Simulation summary

Calculations on a (0 0 1) slab of tetragonal MgO2Zn (I41/amd, tetragonal) (film thickness 8.6 Å) with HSE06@PBE yield an ionization potential of 5.96 eV. Calculations on a two-dimensional (2D) nanosheet of O3PbS with PBEsol yield an ionization potential of 5.76 eV. With r2SCAN+D3(BJ), we obtain for a two-dimensional (2D) nanosheet of monoclinic In4SSe3 (Cm, monoclinic) (1 monolayer) (remark: doubtful) an ionization potential of 6.29 eV. With PBEsol, we obtain for a (11-20) slab of trigonal Ge2SiSn (P3m1, trigonal) (d_slab = 6.2 Å, hydrogen termination) an ionization potential of 5.00 eV. With PBEsol, we obtain for a (11-20) slab of trigonal Ge3Si2Sn (P3m1, trigonal) (d_slab = 6.1 Å, hydrogen termination) an ionization potential of 4.68 eV. With HSE06@PBE, we obtain for a (0 0 1) slab of orthorhombic Hf2MgO5 (Cmcm, orthorhombic) (film thickness 15.5 Å) an ionization potential of 6.66 eV. With LDA, we obtain for a (10-10) slab of hexagonal Ge3Si (P63mc, hexagonal) (d_slab = 3.4 Å, hydrogen termination) an ionization potential of 4.94 eV. With PBE+D3(BJ), we obtain for a two-dimensional (2D) nanosheet of monoclinic BiSbSe2Te (C2/m, monoclinic) (2 ML) an ionization potential of 5.27 eV. Calculations on a (0 1 0) slab of monoclinic AlAs3Ga3Sb (Cm, monoclinic) (film thickness 4.1 Å) with HSE06@PBE yield an ionization potential of 5.54 eV. Calculations on the (11-20) surface of InGa2As2Bi (P3m1) (4.3 Å film) with PBE yield an ionization potential of 4.97 eV. With LDA, we obtain for a two-dimensional (2D) nanosheet of monoclinic Ga5InSe6 (Cm, monoclinic) (2 ML) (remark: doubtful) an ionization potential of 5.65 eV. When MgO (Fm-3m) is measured, the ionisation energy is 6.7 eV (MIES). Calculations on a (1 1 0) slab of cubic MgO (Fm-3m, cubic) (film thickness 8.9 Å) with PBE0@PBE yield an ionization potential of 6.38 eV.